Computed values

Mn3VSb2(PO4)6 in R3
functional: r²SCAN+U
electron DOS mass mde: 11 m0
NC (300 K): 8.7e+20 cm⁻³
energy offset of the next same-spin conduction band: 0.00 eV
absolute energy difference between the majority- and minority-spin conduction band edges: 0.04 eV
hole mass: 6.1 m0
density-of-states mass md* for holes: 7.5 m0

ClLa2NO in No. 12
functional: DFT-r2SCAN
electron effective mass me* at 3° from c: 0.89 m0
electron effective mass me* along the b direction: 1.8 m0
mn* at 3° to the bc-plane normal: 5.1 m0

FeNaO6Sr3 in No. 167
functional: r²SCAN+U
average spin moment ms per Fe site including the moments it induces: 3 μB

MnRh4Al5 in P4/mmm
functional: DFT-r2SCAN
R at λ = 450 nm: 44 %
R at λ = 550 nm: 46 %
R at λ = 633 nm: 51 %
R at λ = 650 nm: 51 %

CeGdSbI2 in P3m1
functional: r²SCAN+rVV10
abs(m_spin) on Ce (SOC): 1.08 μB
abs(m_spin) on Gd (SOC): 7.08 μB

Ba2Ga3GePd4 in No. 115
functional: DFT-r2SCAN
interband imaginary permittivity ε″ at 0.5 eV: 85
interband imaginary permittivity ε″ at 0.75 eV: 50
interband imaginary permittivity ε″ at 1 eV: 39
interband imaginary permittivity ε″ at 1.25 eV: 31
interband imaginary permittivity ε″ at 1.5 eV: 23
interband imaginary permittivity ε″ at 2 eV: 12

C6TaV5 in No. 12
functional: DFT-r2SCAN
average QTAIM charge of Ta: 2.07 e
average QTAIM charge of V: 1.61 e
average QTAIM charge of C: -1.68 e

FeGaHfRh in No. 216
functional: DFT-r2SCAN
Ga 4s orbital occupancy per atom: 1.1
occupied Ga 4s band centre relative to EF: -7.67 eV
Ga 4p orbital occupancy per atom: 2.4
occupied Ga 4p band centre relative to EF: -3.74 eV